Computed values

- Sr₂MgRh₄As₃ (space group C222, No. 21): HSE06 density of states within about 0.4 eV of the Fermi energy 0.404 states/eV per atom
- BaSi₂ (space group C2/m, No. 12): HSE06 (remark: doubtful: the average over energy may be far from the value at the Fermi level itself, and can even change the other way) density of states within about 0.4 eV of the Fermi energy 0.303 states/eV per atom
- TaNbMo₆ (space group P4/mmm, No. 123), tungsten replacing niobium, 1 of 4 replaced: HSEsol density of states within about 0.4 eV of the Fermi energy 0.388 states/eV per atom
- TaTi₄C₅ (space group I4/m, No. 87), neutral vacant titanium site, 30 atoms per supercell: HISS density of states within about 0.4 eV of the Fermi energy 0.192 states/eV per atom